First-principles data

non-crystalline Ga-Zn oxide of metal composition Ga:Zn = 1:5, O atom (bonded to 1 Ga and 2 Zn; 3.18 Å from the defect) at an O vacancy (charge 0; the missing O was bonded to 1 Ga and 3 Zn; nearest metals Zn at 1.6 Å, Ga at 1.6 Å, Zn at 2.4 Å, Zn at 2.4 Å and Ga at 3.2 Å); r2SCAN (remark: such values missed their lab check; a learned potential made the glass); ¹⁷O C_Q: 5.98 MHz; η_Q: 0.15
amorphous In-Ga oxide (In:Ga = 2:1), Ga atom (bonded to 5 O at 1.88 to 2.15 Å), defect-free, quenched sample 7; r2SCAN with semicore states (remark: such values missed their lab check; a learned potential made the glass); C_Q (e²qQ/h) of ⁷¹Ga: 24.4 MHz
Al₂O₃ (amorphous, bare surface), Si atom (in C4H12NSi; bonded to N and 2 C, and to O of the surface) of reacted SiMe3(NMe2) (split into C4H12NSi (on Al and O) and CH3 (on Al)), areal coverage of 0.90 per square nanometer; HSE06 ΔSCF on r2SCAN+rVV10 geometries (remark: its lab check passed, but had no case like this; one small patch, and a learned potential made the glass; other products may be lower); E_B(Si 2p3/2) (adsorbate-free surface E_vac = 0, calibrated to one experimental line): 107.43 eV
bare rutile SnO2(110), ordered monolayer of the amine C10H6F17N (R-NH2 → RNH2*, R = 1H,1H,2H,2H-perfluorodecyl), 2.33 molecules per nm², 1 per cell; rev-vdW-DF2 (remark: this kind of calculation missed its lab check; sensitive to the slab's thickness); height of the monolayer's topmost atom above that of the uncoated surface, excluding hydrogen atoms: 9.2 angstrom
non-crystalline In-Zn oxide of metal composition In:Zn = 1:2, O atom (bonded to 1 In and 3 Zn; 2.61 Å from the defect) at an O vacancy holding one H (charge +1; as H on metal; the missing O was bonded to 1 In and 3 Zn; nearest metals Zn at 1.9 Å, Zn at 2.0 Å, In at 2.3 Å, Zn at 2.6 Å and Zn at 3.4 Å); LAK on r2SCAN geometries (remark: such values missed their lab check; a learned potential made the glass); ¹⁷O C_Q: 1.74 MHz
Ni₂Si (space group Pnma, #62), Mo impurity, Δμ_i ≤ 0 and vacancy E_f ≥ 0 as the only bounds on the rich limits, no limits from other compounds; PBEsol on r2SCAN geometries (remark: not checked against measurements; this route is in doubt); equilibrium E_a for interstitial diffusion from the ground-state site, Ni-rich: 4.87 eV; equilibrium E_a for interstitial diffusion from the ground-state site, Si-rich: 5.80 eV
monoclinic HfO₂(001) film with TaN(001) top and bottom electrodes, O atom (bonded to 2 Hf at 1.89 to 2.12 Å and 1 Ta at 2.22 Å; 3.1 Å from the defect's centre; 2.0 Å into the monoclinic HfO2(001) from the electrode's outer plane) at Cl on O's site (2.2 Å into the monoclinic HfO2(001) from the electrode's outer plane) in a stack; r2SCAN ΔSCF (remark: atoms' shifts narrowly missed their lab check; one small model of the interface; the stack has a lower, rebuilt form); ΔE_B(O 1s) relative to the same atom in the defect-free system: 0.54 eV
the reaction CH3NH* → CH3N* + H* on Si-terminated HfSi(210) (axes b < c < a); harmonic transition-state theory on optB88-vdW//rev-vdW-DF2 (remark: the same calculation in rev-vdW-DF2 missed its lab check on barriers); log10 of the forward rate constant in s⁻¹ at 200 °C: 6.1; log10 of the forward rate constant in s⁻¹ at 300 °C: 7.3; log10 of the forward rate constant in s⁻¹ at 400 °C: 8.2; log10 of the reverse rate constant in s⁻¹ at 300 °C, per site at unit coverages: 0.3